According to LAK, ordered Hf1.5Zr0.5NS (#156) (lattice parameters set to Hf3ZrC2S2 values) has a theoretical energy band gap of 0.00 eV.

At the DFT-HSE06 level, Zr4N3 (R-3m) (on the lattice of Ti4N3) shows a theoretical energy band gap of 0.00 eV.

At the DD-r2SCANH+SOC level, CaGaAlTe4 (#125) shows a theoretical energy band gap of 1.61 eV.

According to DFT-PBEsol, Rb2CdF2I2 (I4/mmm) (-1.5% biaxial strain in the (001) plane, other dimensions held) has a theoretical energy band gap of 2.43 eV.

According to evGW0@PBEsol, Cu2AlBSe4 (I-4) (+3% uniaxial strain along [001]) has a theoretical energy band gap of 2.39 eV.

At the DFT-PBEsol level, MgGaScSe2Te2 (#5) shows a theoretical energy band gap of 0.84 eV.

At the DD-r2SCANH+SOC level, CdS (P42/mnm) (-3.6% uniaxial strain along [110], other dimensions held) shows a theoretical energy band gap of 2.87 eV. Experiment gives unstrained CdS (greenockite, P63mc) a band gap of 2.4 eV.

According to PBE0, AlGaSnI6 (#146) has a theoretical energy band gap of 3.55 eV.